PET-OMat-S (machine-learned potential) predicts that In₃Al₂P₅ in C2/m, #12 has an E_form of -0.1 eV/atom. r2SCAN+D3(BJ)-ATM+SOC gives In₅N₃As₂ in C2, #5 an E_form of -0.1 eV/atom.